First-principles data

| formula | functional | density [g/cm³] | cohesive energy [eV/atom] |
|---|---|---|---|
| cubic potassium hexabromopalladate(IV) | r²SCAN+rVV10 | 4.18 | 2.79 |